DFT results

B(Si)-Y(Hf) in HfSiO4 (space group I41/amd) was studied in HSE06, where its binding energy (positive if they attract) (Fermi level at the valence band's top) equals 0.86 eV, its binding energy (positive if they attract) (Fermi level at mid-gap) equals -0.19 eV, its binding energy (positive if they attract) (Fermi level at the conduction band's bottom) equals -0.19 eV and its binding energy (positive if they attract) (between neutral defects) equals 1.51 eV.

The (40-3) facet of ZnMo2Ti6 (space group C2/m) (ZnMo2Ti6 termination above ZnMo2Ti6) was studied in r2SCAN, where its surface energy equals 2.10 J/m2.

Vacancy-mediated chlorine diffusion on the tellurium sublattice in zinc-blende CdTe (q = +1) was studied in HSE06 (remark: The lowest form's or the saddle's largest moves, in the smaller cell and then in HSE06, add up to over 0.8 Å, so HSE06's value is less sure), where its migration barrier (in all three dimensions) equals 1.68 eV.

Interstitial O in ZrOS (space group P213) (in the growth that favours it most) was studied in r2SCAN with HSE06 band edges, where its formation energy with Fermi level at valence band top (charge +2) equals 1.82 eV, its formation energy with Fermi level at valence band top (charge +1) equals 2.19 eV, its formation energy with Fermi level at valence band top (charge 0) equals 2.76 eV, its formation energy with Fermi level at valence band top (charge -1) equals 5.91 eV and its formation energy with Fermi level at valence band top (charge -2) equals 8.26 eV.